Simulation summary

r2SCAN+rVV10 run on bare Mo(110), MoO2Cl2 adsorbed on a full inhibitor layer of 3-hexyne (bound by hexyne → C6H9* + ½ H2; 3.3 per nm²), less one molecule per cell,, 1.54 nm² cell finished: shortest adsorbate–surface O–Mo distance (O of the adsorbate, Mo of the surface) = 2.07 Å, minimum adsorbate–surface Mo–Mo distance = 2.68 Å, height of the precursor Mo atom above the topmost heavy atom of the undisturbed layer = -1.8 Å, q_Bader of the adsorbed molecule = -2.28 e